First-principles data

| formula | space group | theory | remark | ΔE relative to P-43m [meV atom⁻¹] |
|---|---|---|---|---|
| BeZn3S4 | I-42m | AM05+U | doubtful: it includes the strain energy of another functional's geometry | -6.66 |